Simulation summary

P2 Se5 in Fdd2 by diffusion Monte Carlo on cohesion (with LDA's fixed nodes, against r2SCAN+rVV10) => DMC correction to the cohesive energy -0.18 eV atom⁻¹
NaSr3SbO6 in R-3c by diffusion Monte Carlo on cohesion (with LDA's fixed nodes, against r2SCAN) => DMC correction to the cohesive energy 0.01 eV atom⁻¹
Ba1 C2 O6 Rb2 in R-3m by diffusion Monte Carlo on cohesion (with LDA's fixed nodes, against r2SCAN) => DMC correction to the cohesive energy -0.03 eV atom⁻¹
LiCaP in Pnma by diffusion Monte Carlo on cohesion (with LDA's fixed nodes, against r2SCAN) => DMC correction to the cohesive energy -0.10 eV atom⁻¹
As1 P1 in R3m by diffusion Monte Carlo on cohesion (with LDA's fixed nodes, against r2SCAN+rVV10) => DMC correction to the cohesive energy -0.18 eV atom⁻¹
Al2 Ca2 O5 in Ima2 by diffusion Monte Carlo on cohesion (with LDA's fixed nodes, against r2SCAN) => DMC correction to the cohesive energy -0.11 eV atom⁻¹
P1 S4 Sb1 in P-1 by diffusion Monte Carlo on cohesion (with LDA's fixed nodes, against r2SCAN+rVV10) => DMC correction to the cohesive energy -0.20 eV atom⁻¹
Sr3B2S6 in C2/c by diffusion Monte Carlo on cohesion (with LDA's fixed nodes, against r2SCAN+rVV10) => DMC correction to the cohesive energy -0.16 eV atom⁻¹
NaBaI3 in P21/c by diffusion Monte Carlo on cohesion (with LDA's fixed nodes, against r2SCAN+rVV10) => DMC correction to the cohesive energy -0.11 eV atom⁻¹
As1 Be2 P3 Si2 in C2 by diffusion Monte Carlo on cohesion (with LDA's fixed nodes, against r2SCAN+rVV10) => DMC correction to the cohesive energy -0.24 eV atom⁻¹
Al3 C1 N1 Na4 O13 Si3 in Ccc2 by diffusion Monte Carlo on cohesion (with LDA's fixed nodes, against r2SCAN) => DMC correction to the cohesive energy 0.02 eV atom⁻¹
C6H2N2TeBr2 in P21/c by diffusion Monte Carlo on cohesion (with LDA's fixed nodes, against r2SCAN) => DMC correction to the cohesive energy 0.01 eV atom⁻¹